Computed values

## CoGe₈Y₄ (space group Pmm2, orthorhombic)
r2SCAN results
D_calc: 6.28 g/cm^3
ΔE vs. competing phases: 33 meV atom⁻¹
cohesive energy Ec: 4.67 eV atom⁻¹
electronic DOS g(EF): 0.37 per eV per atom

## NaMgBO3 (space group C2/m)
r²SCAN+rVV10 results
D_calc: 3.02 g/cm^3
cohesive energy Ec: 5.62 eV atom⁻¹

## Sr5Al6O14 (space group Cmc21)
r2SCAN results
D_calc: 3.94 g/cm^3
ΔE vs. competing phases: 20 meV atom⁻¹
cohesive energy Ec: 6.08 eV atom⁻¹

## BiCZr₃ (space group Cmcm, orthorhombic)
PBEsol results
D_calc: 8.66 g/cm^3
ΔE vs. competing phases: -51 meV atom⁻¹
electronic DOS g(EF): 0.46 per eV per atom

## HfO₉V₃ (space group Cc, monoclinic)
r²SCAN+U results
D_calc: 3.61 g/cm^3
ΔE vs. competing phases: 51 meV atom⁻¹

## Li4PbMnO6 (space group C2/c)
r²SCAN+U results
D_calc: 5.53 g/cm^3
ΔE vs. competing phases: 31 meV atom⁻¹

## S₂SeZn₃ (space group Imm2, orthorhombic)
r2SCAN results
D_calc: 4.56 g/cm^3
ΔE vs. competing phases: 6 meV atom⁻¹
cohesive energy Ec: 3.07 eV atom⁻¹

## In₄IrLa (space group Cmcm, orthorhombic)
r²SCAN+rVV10 results
D_calc: 9.30 g/cm^3
ΔE vs. competing phases: -8 meV atom⁻¹
cohesive energy Ec: 4.31 eV atom⁻¹
electronic DOS g(EF): 0.33 per eV per atom

## La5CS4 (space group I4/m)
r2SCAN results
D_calc: 5.59 g/cm^3
ΔE vs. competing phases: 14 meV atom⁻¹
cohesive energy Ec: 5.91 eV atom⁻¹
electronic DOS g(EF): 0.42 per eV per atom

## As₂Gd₃Te (space group P3̄m1, trigonal)
r2SCAN results
D_calc: 7.67 g/cm^3
ΔE vs. competing phases: -9 meV atom⁻¹
cohesive energy Ec: 5.09 eV atom⁻¹
electronic DOS g(EF): 0.30 per eV per atom

## AlGa₂Y₆ (space group Immm, orthorhombic)
r2SCAN results
D_calc: 4.74 g/cm^3
ΔE vs. competing phases: -6 meV atom⁻¹
cohesive energy Ec: 4.26 eV atom⁻¹
electronic DOS g(EF): 0.43 per eV per atom

## MgN₂Ti (space group R3̄m, rhombohedral)
r²SCAN+rVV10 results
D_calc: 4.29 g/cm^3
ΔE vs. competing phases: -127 meV atom⁻¹
cohesive energy Ec: 5.72 eV atom⁻¹

## Ba₂N₃V (space group Cmce, orthorhombic)
r2SCAN results
D_calc: 5.51 g/cm^3
ΔE vs. competing phases: -181 meV atom⁻¹
cohesive energy Ec: 5.15 eV atom⁻¹

## ordered Sr₀.₂₅Ca₀.₇₅O (space group Pm3̄m, cubic)
r2SCAN results
D_calc: 3.83 g/cm^3
ΔE vs. competing phases: 45 meV atom⁻¹
cohesive energy Ec: 5.54 eV atom⁻¹

## PdIn6Sn2 (space group C2)
r²SCAN+rVV10 results
D_calc: 7.53 g/cm^3
ΔE vs. competing phases: 53 meV atom⁻¹
cohesive energy Ec: 3.15 eV atom⁻¹
electronic DOS g(EF): 0.39 per eV per atom

## AuBaPtSn₂ (space group P4/nmm, tetragonal)
r2SCAN results
D_calc: 10.13 g/cm^3
ΔE vs. competing phases: -22 meV atom⁻¹
cohesive energy Ec: 4.28 eV atom⁻¹
electronic DOS g(EF): 0.46 per eV per atom

## BaLi₂Te₂ (space group P3̄m1, trigonal)
r²SCAN+rVV10 results
D_calc: 4.35 g/cm^3
ΔE vs. competing phases: 18 meV atom⁻¹
cohesive energy Ec: 3.63 eV atom⁻¹

## CIn₂Pd₂Rh₄ (space group I4/mmm, tetragonal)
r2SCAN results
D_calc: 11.05 g/cm^3
ΔE vs. competing phases: 58 meV atom⁻¹
cohesive energy Ec: 4.97 eV atom⁻¹
electronic DOS g(EF): 0.87 per eV per atom

## B₅Dy₉S₂₁ (space group R3, rhombohedral)
r2SCAN results
D_calc: 5.31 g/cm^3
ΔE vs. competing phases: 23 meV atom⁻¹

## ScHf3N4 (space group Pm-3m)
r2SCAN results
D_calc: 11.49 g/cm^3
ΔE vs. competing phases: 7 meV atom⁻¹
cohesive energy Ec: 7.29 eV atom⁻¹
electronic DOS g(EF): 0.26 per eV per atom

## AlB2-type TaB2 (space group P6/mmm)
r2SCAN results
D_calc: 12.30 g/cm^3
ΔE vs. competing phases: 65 meV atom⁻¹
cohesive energy Ec: 7.46 eV atom⁻¹
electronic DOS g(EF): 0.31 per eV per atom
experiment: density 12620 kg/m³ (hexagonal), cohesive energy 502.9 kcal/mol (derived from the formation enthalpy)

## EuO₄Tm₂ (space group Pnma, orthorhombic)
r2SCAN results
D_calc: 9.51 g/cm^3
ΔE vs. competing phases: 5 meV atom⁻¹

## margarosanite (Ca₂O₉PbSi₃)
r2SCAN results
D_calc: 4.35 g/cm^3
ΔE vs. competing phases: -4 meV atom⁻¹
cohesive energy Ec: 6.08 eV atom⁻¹
experiment: density 4.31 g/cm³ (margarosanite)

## GaLiSe₂ (space group I4̄2d, tetragonal)
r2SCAN results
D_calc: 4.17 g/cm^3
ΔE vs. competing phases: -83 meV atom⁻¹
cohesive energy Ec: 3.43 eV atom⁻¹
experiment: GaLiSe2 (Pna21): density 4.24 g/cm³ (single crystal, calculated from X-ray cell)